Computed values

Within PBE, FeNiB2 in I-4m2 (biaxially strained by -1.2% in the (001) plane) is found to have a volume of 7.9 Å³ per atom.
Within Stillinger-Weber (force field), Cd4S3Te in P3m1 (-1.2% biaxial strain in the (0001) plane) is found to have a volume of 26.4 Å³ per atom.